Simulation summary

Calculations on a missing O atom adjacent to S substituting for O in α-quartz silica (charge +1, spin 1/2, about C1 symmetry, nucleus: Si with 4 O at 1.58 to 1.81 Å, part of the defect, 4.5 Å from the atom with the most spin) with r²SCAN on HSE06 geometries (remark: this charge is never the stable one; the isotropic part lacks core polarization) yield an isotropic ²⁹Si hyperfine coupling a of -0.03 MHz and an axial ²⁹Si hyperfine coupling b (A∥ = a + 2b) of -0.22 MHz. With HSE06, we obtain for an interstitial N atom adjacent to Ti substituting for Si in 4H-silicon carbide (4H polytype, charge 0, spin 1/2, on the quasi-cubic site of Si, about Cs symmetry, nucleus: Si with 4 C at 1.85 to 1.90 Å, 4.14 Å from the atom with the most spin, mean of 2 alike) (remark: the isotropic part lacks core polarization) an isotropic ²⁹Si hyperfine coupling a of -9.20 MHz and an axial ²⁹Si hyperfine coupling b (A∥ = a + 2b) of -1.52 MHz. With PBEsol on HSE06 geometries, we obtain for a substitutional In dopant adjacent to a substitutional Au dopant in diamond cubic silicon (charge -1, spin 1/2, about Cs symmetry, nucleus: Si with 3 Si at 2.33 to 2.36 Å and 1 In at 2.54 Å, 4.57 Å from the atom with the most spin, mean of 2 alike) (remark: the isotropic part lacks core polarization) an isotropic ²⁹Si hyperfine coupling a of -7.85 MHz and an axial ²⁹Si hyperfine coupling b (A∥ = a + 2b) of -4.32 MHz. Calculations on B substituting for Si adjacent to Al substituting for Si in β-silicon nitride (charge -1, spin 1/2, about Cs symmetry, nucleus: Si with 4 N at 1.73 to 1.76 Å, 3.22 Å from the atom with the most spin, mean of 2 alike) with PBEsol on HSE06 geometries (remark: the isotropic part lacks core polarization) yield an isotropic ²⁹Si hyperfine coupling a of 4.33 MHz and an axial ²⁹Si hyperfine coupling b (A∥ = a + 2b) of -0.52 MHz. With HSE06, we obtain for Si substituting for B adjacent to C substituting for B in hexagonal boron nitride (at the measured lattice, charge +1, spin 1/2, about C1 symmetry, nucleus: Si with 3 N at 1.68 to 1.74 Å, part of the defect and with the most spin) (remark: the isotropic part lacks core polarization) an isotropic ²⁹Si hyperfine coupling a of -915 MHz and an axial ²⁹Si hyperfine coupling b (A∥ = a + 2b) of -61.8 MHz. With HSE06, we obtain for P substituting for Si adjacent to La substituting for Hf in zircon-type hafnium silicate (charge +1, spin 1/2, about C2v symmetry, nucleus: Si with 4 O at 1.61 to 1.62 Å, 4.18 Å from the atom with the most spin, mean of 2 alike) (remark: the isotropic part lacks core polarization) an isotropic ²⁹Si hyperfine coupling a of 8.41 MHz and an axial ²⁹Si hyperfine coupling b (A∥ = a + 2b) of -0.47 MHz. With PBEsol on HSE06 geometries, we obtain for an interstitial Mn atom in zinc-blende SiGe (an ordered alloy, charge 0, spin 3/2, about C3v symmetry, nucleus: Si with 4 Ge at 2.38 to 2.40 Å, 4.64 Å from the atom with the most spin, mean of 3 alike) (remark: the ground state is unsure; the isotropic part lacks core polarization) an isotropic ²⁹Si hyperfine coupling a of -4.85 MHz and an axial ²⁹Si hyperfine coupling b (A∥ = a + 2b) of -0.38 MHz. Calculations on Si substituting for Ga adjacent to Li substituting for Ga in β-gallium oxide (space group C2/m) (charge 0, spin 1/2, on the Ga site with 4 O at a mean 1.84 Å and the Ga site with 4 O at a mean 1.84 Å, about C1 symmetry, nucleus: Si with 4 O at 1.60 to 1.67 Å, part of the defect, 4.64 Å from the atom with the most spin) with HSE06 (remark: the isotropic part lacks core polarization) yield an isotropic ²⁹Si hyperfine coupling a of 0.08 MHz and an axial ²⁹Si hyperfine coupling b (A∥ = a + 2b) of -0.13 MHz. With HSE06, we obtain for Cr on Si's site in Si2N2O (space group Cmc21) (charge +1, spin 1/2, about C1 symmetry, nucleus: Si with 1 O at 1.61 Å and 3 N at 1.71 to 1.76 Å, 2.97 Å from the atom with the most spin) (remark: the isotropic part lacks core polarization) an isotropic ²⁹Si hyperfine coupling a of -14.2 MHz and an axial ²⁹Si hyperfine coupling b (A∥ = a + 2b) of -1.38 MHz.